First-principles data

According to LDA, TiSi2O6 in C222 has a mass density of 2.379 g/cc, an avg. NN distance r_NN of 1.638 Å, a unit-cell parameter a of 5.134 Å, a unit-cell parameter b of 9.371 Å, a c of 5.803 Å and a mean distance d_avg of the 4 nearest atoms from the Ti site of 1.787 Å.
At the optB86b-vdW level, orthorhombic Pb4SSeTe2 in Pmm2, orthorhombic (remark: doubtful: the result may have an error that comes from the set-up or the analysis) shows a CBM effective mass of 0.15 m_0.